Mn4CoAl5 (P4/mmm) by vdW-DF-C09 => net magnetic moment 0.88 μB/atom
Cu₂HgTiS₂Se₂ (Fmm2) by r2SCAN (remark: doubtful) => hole mass (harmonic mean over directions) 0.561 m_e
Sr₂MnReO₆ (Fm3̄m), at a pressure of 4 GPa by r2SCAN (remark: doubtful) => net magnetic moment 0.20 μB/atom; vs measured: Sr2MnReO6 (double perovskite, P21/c) at ambient pressure: saturation moment per atom 0.28 μB (4.2 K, at 5 T)
ordered Ga₀.₂Al₀.₈P₀.₂Sb₀.₈ (R3m) by MACE-MPA-0 (machine-learned potential) (remark: without LO-TO splitting) => highest zone-center phonon frequency 384 cm-1
LaCo12B6 (R-3m) by SevenNet-0 (machine-learned potential) => volume 10.1 Å³/atom
AgGaS₂ (P4̄m2) by HSE06 => calculated band gap 1.84 eV; vs measured: AgGaS2 (phase not stated): band gap 2.7 eV (direct)
ordered Ga₀.₆₂₅Al₀.₃₇₅As (R3m), uniaxial strain ∥ [112̄0]: +1% by r2SCAN => lattice constant c 78.42 Å, density 4.659 g/cm³, mean distance to the nearest neighbour 2.455 Å, shortest distance from As to its first shell of neighbours 2.452 Å, longest distance from As to its first shell of neighbours 2.468 Å, mean transverse strain -0.230 %
Ta₃SBr₇ (Cm), +3% axial strain along [010] at fixed cross-section by r2SCAN+D3(BJ) => reflectance at 589 nm 23.68 %, refractive index at 589 nm 2.881, extinction coefficient at 589 nm 0.190, refractive index at 193 nm 2.477, extinction coefficient at 193 nm 1.124
Ag₂HgSiSSe₃ (Cm) by r2SCAN+D3(BJ) (remark: doubtful: it includes the strain energy of another functional's geometry) => formation energy -0.33 eV/atom
K₂MnGeF₆ (R3̄), 120° spiral spin structure by LDA => net magnetic moment 0.00 μB/atom
Nb₅MoPt₄ (P4/mmm) by SevenNet-l3i5 (machine-learned potential) (remark: without LO-TO splitting) => highest zone-center phonon frequency 206 cm-1
C₄H₆N₂Se₂Ge (Pmmn) by rVV10 (remark: doubtful: it relaxed to a cell whose proportions differ from the given one's by over 8%) => lowest optical phonon at the zone centre (negative if imaginary) 28.73 cm⁻¹